Calculated properties

Formula; Space group; System; Theory; Remark; Result
bare Cu(100); -; band of the symmetric C-H stretch of CH3 bonded to N (2 modes per cell) at the reacting site after the step SiMe3(NMe2) → SiMe3* + NMe2*, 1.0 nm² cell; r2SCAN+rVV10; "such values missed their lab check in r2SCAN+rVV10; the product may have lower forms"; "harmonic wavenumber (intensity-weighted mean) 2885 cm-1; anharmonic wavenumber (Morse estimate) 2732 cm-1; harmonic wavenumber with D in place of H 2076 cm-1"
amorphous InGaZnO4 with 6.9 OH per nm²; -; band of the symmetric C-H stretch of CH3 bonded to Ga (2 modes per cell) at the reacting site before the step O-GaMe2* + H2O → O-GaMe(OH)* + CH4 (earlier: GaMe3 binds at O-H and loses Me as CH4), 1.2 nm² cell; DFT (PBEsol); "such values missed their lab check in r2SCAN+rVV10; one small patch, and a learned potential made the glass; noisy force constants"; harmonic wavenumber (intensity-weighted mean) 2949 cm-1
α-cristobalite SiO2(101) with 4.9 single silanols per nm²; -; band of the bend of OH bonded to Ga and Si (one mode per cell) at the reacting site after the step Ga-O-H* + HfCl4 → Ga-O-HfCl3* + HCl (earlier: GaMe3 binds at O-H and loses Me as CH4, then H2O replaces the grafted group's Me with OH, releasing CH4 (twice)), 1.6 nm² cell; DFT (PBEsol); "such values missed their lab check in r2SCAN+rVV10; another conformer than in r2SCAN+rVV10; the product may have lower forms"; harmonic wavenumber 985 cm-1
bare Ir(111) surface; -; band of the antisymmetric C-H stretch of CH3 bonded to Si (4 modes per cell) at the reacting site after the step SiMe3* → SiMe2* + Me* (earlier: SiMe3(NMe2) dissociates at its bond to NMe2), 1.0 nm² cell; r2SCAN+rVV10; "such values missed their lab check in r2SCAN+rVV10; the product may have lower forms"; "harmonic wavenumber (intensity-weighted mean) 3060 cm-1; anharmonic wavenumber (Morse estimate) 2924 cm-1; harmonic wavenumber with D in place of H 2264 cm-1"
bare Mo(110) surface; -; "band of the antisymmetric deformation of CH3 bonded to In and Mo (the higher in wavenumber of 2 such; one mode per cell) at the reacting site after the step InMe3 → InMe2* + Me*, 1.1 nm² cell"; r2SCAN+rVV10; "such values missed their lab check in r2SCAN+rVV10; the product may have lower forms"; "harmonic wavenumber 1416 cm-1; harmonic wavenumber with D in place of H 1031 cm-1"
W(110), with half a layer of O in threefold hollows (2×1); -; band of the symmetric C-H stretch of CH3 bonded to N (one mode per cell) at the reacting site after the step SiMe3(NMe2) → SiMe3* + NMe2*, 1.1 nm² cell; r2SCAN+rVV10; "such values missed their lab check in r2SCAN+rVV10; the product may have lower forms"; "harmonic wavenumber 2985 cm-1; anharmonic wavenumber (Morse estimate) 2845 cm-1; harmonic wavenumber with D in place of H 2140 cm-1"
α-quartz GeO2; #152; H-Hf pair (H_i–Hf_Ge), charge +1, C1 symmetry, local vibrational mode: the 3rd highest of 3, mostly of atoms other than the defect's H, in a phonon gap; HSE06 at r2SCAN's lattice; "its lab check passed, but had no case like this; may lie within the host's longitudinal optical band"; harmonic wavenumber 653 cm-1
β-Si3N4(0001) with 6.0 NH2/nm² and 6.0 NH/nm²; -; band of the bend of NH bonded to two Si (2 modes per cell) at the reacting site before the step Ru(dmbd)(CO)3 → Ru(dmbd)(CO)2* + CO (dmbd = 2,3-dimethylbutadiene), 1.5 nm² cell; DFT (PBEsol); such values missed their lab check in r2SCAN+rVV10; harmonic wavenumber (intensity-weighted mean) 1189 cm-1